formula; space group; method; formation enthalpy [eV/atom]
IrRhMn6N; Pmmm, no. 47; r2SCAN meta-GGA; -0.41
Mn2NiPtSb2; P-4m2; r2SCAN meta-GGA; -0.48
VNbF6; Fm-3m, no. 225; DFT (PBE); -2.82
AgCrO5S; C2/c, no. 15; r²SCAN+U; -1.47
Mn3K2F12; C2/m, no. 12; r²SCAN+U; -2.82
CoFeSi; P-3m1, no. 164; DFT (PBE); -0.40
TaCu2LiTe4; I-42m, no. 121; r²SCAN+rVV10; -0.42
Ti2Zr3Si3; P63/mcm, no. 193; r2SCAN meta-GGA; -0.89